Compound  Functional  Remark  Electronic reaction energy [eV]  Reaction free energy with each gas at 1 bar (200 °C) [eV]  Reaction free energy with each gas at 1 bar (300 °C) [eV]  Reaction free energy with each gas at 1 bar (400 °C) [eV]
reaction RuOF4(g) + 1/3 (CH3)3CNH2(g) → Ru(s) + 2/3 CF2O(g) + 1/3 HCN(g) + 1/3 CO(g) + 1/3 H2(g) + 8/3 HF(g)  rev-vdW-DF2  this method missed its lab check, putting depositions too far uphill  -1.76  -3.96  -4.38  -4.79
the reaction 2 MoOF4(g) + 3/2 N2H4(g) → Mo(s) + MoO2F2(g) + 3/2 N2(g) + 6 HF(g)  r2SCAN+rVV10//rev-vdW-DF2  this method missed its lab check, putting depositions too far uphill  2.17  -1.50  -2.19  -2.89